Si(111) with a monolayer of hydrogen (one H bound to each top Si), reaction Si-H* + MgCp2 → Si-Mg(C5H5)* + CpH (ligand exchange on a hydrogen-ended surface), A_cell = 1.15 nm²
functional: r2SCAN+rVV10
change in zero-point energy from the adsorbed initial state to the transition state: -0.07 eV
zero-point vibrational energy (ZPVE) correction to the transition state energy with respect to the isolated reactants: -0.06 eV
ZPE contribution to the adsorption energy of the intact reactant: 0.00 eV
ΔZPVE from isolated reactants to isolated products: 0.05 eV

Ru(0001) with a terrace Cl density of 1.0 per nm², etch step *RuO3 + *Cl → RuO3Cl(g) (the Ru is an adatom, and takes Cl from the terrace), 1.01 nm² slab cell
functional: RPBE//r2SCAN+rVV10
remark: not checked against measurements; a structure isn't fully relaxed; its electronic state is in doubt; the open-shell product is less sure
desorption energy (E_des) of the gas-phase product: 3.61 eV

the reaction SiH2Cl* → SiHCl* + H* on Co/Si-terminated CoSi2(110)
functional: r2SCAN+rVV10//rev-vdW-DF2
remark: not checked against measurements
ΔE_rxn (species adsorbed separately): 0.01 eV

antipolar orthorhombic (Pbca) Hf0.5Zr0.5O2 with Ti on 6.25% of the cation sites, clamped to the polar phase's (111) plane at 0% biaxial strain, in its own lowest orientation, one quasi-random Hf15Zr15Ti2O64 cell
functional: r2SCAN+rVV10
remark: not checked against measurements
calculated band gap (counting any defect levels): 3.39 eV